Calculated properties

Task: estimate the LAK on r²SCAN geometries result for an O atom (bonded to 3 Ga at 1.87 to 1.97 Å) in amorphous ternary oxide containing gallium and zinc in a mole ratio of 5 to 1 (sample 2, generated by quenching, no defect introduced) (remark: such values missed their lab check; a learned potential made the glass).
Answer: ¹⁷O quadrupolar coupling constant C_Q 5.98 MHz

Task: estimate the LAK on r²SCAN geometries result for an O atom (bonded to 1 Ga and 3 Zn; 3.51 Å from the defect) at an O vacancy (charge 0; the missing O was bonded to 1 Ga and 2 Zn; nearest metals Ga at 1.6 Å, Zn at 1.7 Å, Zn at 2.4 Å, Zn at 2.8 Å and Zn at 2.8 Å) in amorphous ternary oxide containing gallium and zinc in a mole ratio of 1 to 5 (remark: such values missed their lab check; a learned potential made the glass).
Answer: ¹⁷O quadrupolar coupling constant C_Q -3.54 MHz

Task: estimate the HSE06 on r²SCAN geometries result for an O atom (bonded to 3 In at 2.01 to 2.08 Å) in amorphous InGaZnO4 generated with a cooling rate of 270 K/ps (sample 2, generated by quenching, no defect introduced) (remark: such values missed their lab check; a learned potential made the glass).
Answer: ¹⁷O quadrupolar coupling constant C_Q 5.91 MHz

Q: What does LAK on r²SCAN geometries give for an O atom (bonded to 1 In and 3 Ga; 3.28 Å from the defect) at an O vacancy (charge +2; the missing O was bonded to 3 In and 1 Ga; nearest metals Ga at 2.0 Å, In at 2.3 Å, In at 2.5 Å, In at 2.7 Å and In at 3.3 Å) in amorphous ternary oxide containing indium and gallium in a mole ratio of 1 to 1 (remark: such values missed their lab check; a learned potential made the glass)?
A: The ¹⁷O quadrupolar coupling constant C_Q is -2.70 MHz.